At the r2SCAN ΔSCF on r2SCAN+rVV10 geometries level, a surface Ge atom (bonded to 3 Ge, and to Ge of the adsorbate; 0.4 Å below the adsorbate-free surface's top heavy atom) beside reacted GeH4 (split into GeH3 (on Ge) and H (on Ge)) on clean Ge(100)-p(2×2) surface with asymmetric dimers (coverage 0.78 per nm²) (remark: its lab check passed, but had no case like this; a 3p hole stands in for the 3d one; other products may be lower) shows a Ge 3d5/2 BE (vs. E_vac of the adsorbate-free surface, one-point calibration to experiment) of 34.02 eV, a ΔBE(Ge 3d5/2) vs. the substrate peak of 0.22 eV, an initial-state part of BE(Ge 3d5/2) − BE(substrate Ge 3d5/2) of 0.17 eV and a Ge 3d5/2 final-state shift vs. the substrate line of 0.05 eV.